Task: estimate the rSCAN result for Au2Nb (space group No. 191) (-4.5% biaxial strain in the (11-20) plane).
Answer: density of states within about 0.2 eV of the Fermi level 0.291 states/eV per atom

Q: What does r2SCAN give for InAlAsSb (space group Pmmn)?
A: The density of states within about 0.2 eV of the Fermi level is 0.357 states/eV per atom.

Q: What does r2SCAN give for Pt3Pd4Sn (space group C2/m)?
A: The density of states within about 0.2 eV of the Fermi level is 0.946 states/eV per atom.

Task: estimate the LDA+SOC result for NW2 (space group No. 162) (on the lattice of Cr2N).
Answer: density of states within about 0.2 eV of the Fermi level 0.409 states/eV per atom

Task: estimate the SCAN result for CdIrSn2 (space group Cmcm).
Answer: density of states within about 0.2 eV of the Fermi level 0.309 states/eV per atom

Task: estimate the r2SCAN result for CCoFe2Lu (space group No. 123) (on the lattice of ScFe2CoC) (remark: doubtful: a control may not isolate what it is meant to, or may not be quite as described).
Answer: density of states within about 0.2 eV of the Fermi level 1.020 states/eV per atom, spin polarisation near the Fermi level -47.66 %, elastic constant C11 145.1 GPa, elastic constant C12 109.3 GPa, elastic constant C13 8.71 GPa and elastic constant C33 153.4 GPa

Task: estimate the r2SCAN result for NbW6 (space group No. 12).
Answer: density of states within about 0.2 eV of the Fermi level 0.352 states/eV per atom

Task: estimate the HSE06 result for Mn2FeCo (space group Imm2).
Answer: density of states within about 0.2 eV of the Fermi level 0.327 states/eV per atom, spin polarisation near the Fermi level -41.61 % and largest spin moment on one atom 3.618 μB

Q: What does rev-vdW-DF2 give for GaMgPd6 (space group No. 123)?
A: The density of states within about 0.2 eV of the Fermi level is 1.017 states/eV per atom.

Task: estimate the r2SCAN result for Ag2Ni2W (space group No. 12).
Answer: density of states within about 0.2 eV of the Fermi level 0.368 states/eV per atom

Task: estimate the BLYP result for CuO3Sr2 (space group No. 71) (-1.5% biaxial strain in the (100) plane).
Answer: density of states within about 0.2 eV of the Fermi level 0.115 states/eV per atom

Q: What does r²SCAN+SOC give for Ti3HfCN3 (space group P4/mmm) (+4.5% uniaxial strain along [110])?
A: The density of states within about 0.2 eV of the Fermi level is 0.390 states/eV per atom.

Task: estimate the PBEsol result for AgCa2Ni4Sb3 (space group No. 115) (on the lattice of Ca2Pd4AgSb3) (remark: doubtful).
Answer: density of states within about 0.2 eV of the Fermi level 0.646 states/eV per atom

Q: What does r2SCAN give for AgAl5MoNb (space group No. 25)?
A: The density of states within about 0.2 eV of the Fermi level is 0.312 states/eV per atom.

Task: estimate the MS-PBEl result for Pt2S2Se4Ti (space group No. 156).
Answer: density of states within about 0.2 eV of the Fermi level 0.202 states/eV per atom

Q: What does HSE06 give for SrCaIr2Al6 (space group Amm2)?
A: The density of states within about 0.2 eV of the Fermi level is 0.440 states/eV per atom.

Q: What does HISS give for GeSiTi (space group No. 38) (+0.75% biaxial strain in the (010) plane)?
A: The density of states within about 0.2 eV of the Fermi level is 0.155 states/eV per atom, the energy relative to the unstrained cell is 1.498 meV/atom and the mean in-plane stress, positive in tension is 2.140 GPa.

Task: estimate the vdW-DF2 result for Ir2NiPt (space group No. 63) (remark: doubtful: the average over energy may be far from the value at the Fermi level itself, and can even change the other way).
Answer: density of states within about 0.2 eV of the Fermi level 1.361 states/eV per atom

Task: estimate the rev-vdW-DF2 result for SO2 (space group P42/mnm).
Answer: density of states within about 0.2 eV of the Fermi level 0.101 states/eV per atom and energy relative to the Aea2 structure 1009 meV/atom

Q: What does PBEsol give for a 2D slab of Mo2ReS8W?
A: The density of states within about 0.2 eV of the Fermi level is 0.592 states/eV per atom.

Q: What does PBEsol give for MoSi2Zr2 (space group No. 127) (+3.6% shear strain between [110] and [001])?
A: The density of states within about 0.2 eV of the Fermi level is 0.363 states/eV per atom, the energy relative to the unstrained cell is 9.540 meV/atom and the shear stress is 5.038 GPa.

Task: estimate the r2SCAN result for CuGaIrMg (space group No. 119).
Answer: density of states within about 0.2 eV of the Fermi level 0.329 states/eV per atom and mean Fermi velocity 7.695 10⁵ m/s

Q: What does PBEsol give for BiPd2Te (space group No. 187)?
A: The density of states within about 0.2 eV of the Fermi level is 0.512 states/eV per atom, the mean Fermi velocity is 5.968 10⁵ m/s, the shear modulus (Hill average) is 26.27 GPa, the Young's modulus (Hill average) is 73.04 GPa, the elastic constant C11 is 139.2 GPa and the elastic constant C12 is 105.0 GPa.

Task: estimate the r2SCAN result for AuHf3N (space group No. 221) (-1% biaxial strain in the (110) plane).
Answer: density of states within about 0.2 eV of the Fermi level 0.499 states/eV per atom, energy relative to the unstrained cell 3.204 meV/atom and mean in-plane stress, positive in tension -3.226 GPa